1. cubic GaTlHf6N (#216): PET-OMat-S (machine-learned potential) vL (polycrystal) 3.668 km s⁻¹, polycrystalline shear wave velocity 1.663 km s⁻¹, Debye temperature ΘD from the average sound velocity 208.7 K
2. cubic PtTlF3 (#221): MACE-MPA-0 (machine-learned potential) vL (polycrystal) 3.373 km s⁻¹, polycrystalline shear wave velocity 1.336 km s⁻¹, Debye temperature ΘD from the average sound velocity 174.6 K
3. trigonal Nb3TiSi2Sn2 (#164), P-3m1 site ordering, fraction of unlike pairs = 20%: PBEsol vL (polycrystal) 5.468 km s⁻¹, polycrystalline shear wave velocity 2.856 km s⁻¹, Debye temperature ΘD from the average sound velocity 359.3 K
4. cubic perovskite barium metasilicate (#221): SevenNet-l3i5+D3(BJ) (machine-learned potential) vL (polycrystal) 7.374 km s⁻¹, polycrystalline shear wave velocity 4.110 km s⁻¹, Debye temperature ΘD from the average sound velocity 610.8 K
5. orthorhombic Al4B3P7 (#44): r2SCAN vL (polycrystal) 9.143 km s⁻¹, polycrystalline shear wave velocity 5.475 km s⁻¹, Debye temperature ΘD from the average sound velocity 710.2 K
6. Nb2WMo (Fm-3m): SevenNet-l3i5 (machine-learned potential) vL (polycrystal) 5.002 km s⁻¹, polycrystalline shear wave velocity 1.913 km s⁻¹, Debye temperature ΘD from the average sound velocity 250.8 K
7. tetragonal Ni2MnMo (#139): PBEsol vL (polycrystal) 6.302 km s⁻¹, polycrystalline shear wave velocity 3.337 km s⁻¹, Debye temperature ΘD from the average sound velocity 489.6 K
8. orthorhombic Al4IrNiCo2 (#25): PBEsol vL (polycrystal) 5.831 km s⁻¹, polycrystalline shear wave velocity 2.746 km s⁻¹, Debye temperature ΘD from the average sound velocity 401.7 K
9. orthorhombic Pt3Ir3Cr2 (#69): PBEsol vL (polycrystal) 5.366 km s⁻¹, polycrystalline shear wave velocity 3.081 km s⁻¹, Debye temperature ΘD from the average sound velocity 423.9 K
10. orthorhombic Zn6TiLu5 (#71), lattice parameters set to Y5TiZn6 values: r2SCAN vL (polycrystal) 3.518 km s⁻¹, polycrystalline shear wave velocity 2.077 km s⁻¹, Debye temperature ΘD from the average sound velocity 247.7 K
11. cubic HfAg3NaTe4 (#215): PET-MAD-S 1.6 (machine-learned potential) vL (polycrystal) 2.603 km s⁻¹, polycrystalline shear wave velocity 1.147 km s⁻¹, Debye temperature ΘD from the average sound velocity 120.7 K
12. InGa5P3As3 (Pmm2): r2SCAN vL (polycrystal) 5.412 km s⁻¹, polycrystalline shear wave velocity 3.150 km s⁻¹, Debye temperature ΘD from the average sound velocity 369.4 K
13. Hf4Ta4Ti7Mn (P-43m): SevenNet-l3i5 (machine-learned potential) vL (polycrystal) 3.774 km s⁻¹, polycrystalline shear wave velocity 1.189 km s⁻¹, Debye temperature ΘD from the average sound velocity 152.9 K
14. Fe4Co3Mn (Pmmm): PBEsol (remark: doubtful) vL (polycrystal) 6.488 km s⁻¹, polycrystalline shear wave velocity 3.890 km s⁻¹, Debye temperature ΘD from the average sound velocity 588.8 K
15. orthorhombic Au5Mo (#65), lattice parameters set to MoRh5 values: r2SCAN vL (polycrystal) 5.223 km s⁻¹, polycrystalline shear wave velocity 1.946 km s⁻¹, Debye temperature ΘD from the average sound velocity 273.1 K
16. Ag3BiO4 (P-43m): MACE-MPA-0 (machine-learned potential) vL (polycrystal) 3.286 km s⁻¹, polycrystalline shear wave velocity 1.166 km s⁻¹, Debye temperature ΘD from the average sound velocity 150.8 K
17. cubic SnCu4Sr (#216): PBEsol vL (polycrystal) 4.266 km s⁻¹, polycrystalline shear wave velocity 2.219 km s⁻¹, Debye temperature ΘD from the average sound velocity 292.1 K
18. cubic Ni4TiMg (#216): EAM (force field) vL (polycrystal) 5.668 km s⁻¹, polycrystalline shear wave velocity 2.933 km s⁻¹, Debye temperature ΘD from the average sound velocity 406.7 K
19. L12 SnPd3 (#221): WC vL (polycrystal) 4.720 km s⁻¹, polycrystalline shear wave velocity 2.351 km s⁻¹, Debye temperature ΘD from the average sound velocity 312.6 K
20. Ru2Pt2PdMn2Ni (C2/m): PBEsol vL (polycrystal) 5.565 km s⁻¹, polycrystalline shear wave velocity 3.124 km s⁻¹, Debye temperature ΘD from the average sound velocity 436.8 K
21. hexagonal NiRhCo4 (#187): r2SCAN+rVV10 vL (polycrystal) 6.247 km s⁻¹, polycrystalline shear wave velocity 3.308 km s⁻¹, Debye temperature ΘD from the average sound velocity 491.4 K
22. cubic ScB3N4 (#215): PET-MAD-S 1.6 (machine-learned potential) vL (polycrystal) 10.32 km s⁻¹, polycrystalline shear wave velocity 5.069 km s⁻¹, Debye temperature ΘD from the average sound velocity 852.8 K
23. Ta3TiMn8In4 (Pm-3m): PET-OMat-S (machine-learned potential) vL (polycrystal) 4.371 km s⁻¹, polycrystalline shear wave velocity 2.671 km s⁻¹, Debye temperature ΘD from the average sound velocity 357.1 K
24. PbO (Fm-3m): PBEsol vL (polycrystal) 3.782 km s⁻¹, polycrystalline shear wave velocity 1.913 km s⁻¹, Debye temperature ΘD from the average sound velocity 246.6 K